Calculated properties

r2SCAN gives Hf2Rh5Au in Pbam a Hf-5d N(E_F) per eV per Hf atom of 0.30, a Rh-4d N(E_F) per eV per Rh atom of 0.80 and an Au-5d N(E_F) per eV per Au atom of 0.20.

r2SCAN predicts that FeNiPt2 in P4/mmm has a Fe-3d N(E_F) per eV per Fe atom of 0.51, a Ni-3d N(E_F) per eV per Ni atom of 0.72 and a Pt-5d N(E_F) per eV per Pt atom of 0.31.

r2SCAN predicts that Sc6Cu5Al in Cmmm has a Sc-3d N(E_F) per eV per Sc atom of 0.81, a Cu-3d N(E_F) per eV per Cu atom of 0.11 and an Al-3p N(E_F) per eV per Al atom of 0.49.

r2SCAN+U predicts that Ca2NiRuO6 in C2/m has a Ca-3d N(E_F) per eV per Ca atom of 0.061, a Ni-3d N(E_F) per eV per Ni atom of 0.16, a Ru-4d N(E_F) per eV per Ru atom of 1.65 and an O-2p N(E_F) per eV per O atom of 0.44.

r2SCAN gives Ti4BC2 in Cmcm a Ti-3d N(E_F) per eV per Ti atom of 0.78, a B-2p N(E_F) per eV per B atom of 0.22 and a C-2p N(E_F) per eV per C atom of 0.078.

r2SCAN predicts that La8IrPt2C in P2/m has a La-5d N(E_F) per eV per La atom of 1.04, a La-4f N(E_F) per eV per La atom of 0.096, an Ir-5d N(E_F) per eV per Ir atom of 0.19, a Pt-5d N(E_F) per eV per Pt atom of 0.10 and a C-2p N(E_F) per eV per C atom of 0.18.

r2SCAN gives Ca4Zr3TaN8 in R-3m a Ca-3d N(E_F) per eV per Ca atom of 0.15, a Zr-4d N(E_F) per eV per Zr atom of 0.22, a Ta-5d N(E_F) per eV per Ta atom of 0.39 and a N-2p N(E_F) per eV per N atom of 0.046.

r2SCAN predicts that Tb2Pd2In in P4/mbm has a Tb-5d N(E_F) per eV per Tb atom of 0.62, a Pd-4d N(E_F) per eV per Pd atom of 0.12, an In-5s N(E_F) per eV per In atom of 0.035 and an In-5p N(E_F) per eV per In atom of 0.59.

r2SCAN predicts that La8Co4Au in C2/m has a La-5d N(E_F) per eV per La atom of 0.80, a La-4f N(E_F) per eV per La atom of 0.057, a Co-3d N(E_F) per eV per Co atom of 0.30 and an Au-5d N(E_F) per eV per Au atom of 0.067.

r2SCAN gives Er4Pt9Al24 in P-1 an Er-5d N(E_F) per eV per Er atom of 0.39, a Pt-5d N(E_F) per eV per Pt atom of 0.089 and an Al-3p N(E_F) per eV per Al atom of 0.14.

r2SCAN gives Zr3RuZn2 in P-3m1 a Zr-4d N(E_F) per eV per Zr atom of 0.54, a Ru-4d N(E_F) per eV per Ru atom of 0.17 and a Zn-3d N(E_F) per eV per Zn atom of 0.009.

r2SCAN+rVV10 predicts that La2Au3As3 in P6_3/mcm has a La-5d N(E_F) per eV per La atom of 0.073, a La-4f N(E_F) per eV per La atom of 0.023, an Au-5d N(E_F) per eV per Au atom of 0.016, an As-4s N(E_F) per eV per As atom of 0.006 and an As-4p N(E_F) per eV per As atom of 0.034.